- Ag (silver): GGA-PBE bulk modulus 92 GPa [experiment: bulk modulus 101 GPa (fcc, 298 K)]
- CoFe2Ni4Pd (Pmmm): PET-OMat-S (machine-learned potential) bulk modulus 172 GPa
- BaO6Ru2Sr (Fm-3m): SevenNet-0 (machine-learned potential) bulk modulus 142 GPa
- Cd5SSe4 (R3m): Stillinger-Weber (force field) bulk modulus 55 GPa
- In2GeSiO7 (Cm): GGA-PBE bulk modulus 130 GPa
- Li8SnO6 (octalithium stannate) (P6_3cm): PET-MAD-S 1.6 (machine-learned potential) bulk modulus 76 GPa
- GeNiPd2Pt2 (Pmmm): SevenNet-l3i5 (machine-learned potential) bulk modulus 159 GPa
- HgIn2S4 (mercury indium sulfide) (I-4): PET-OMat-S (machine-learned potential) bulk modulus 27 GPa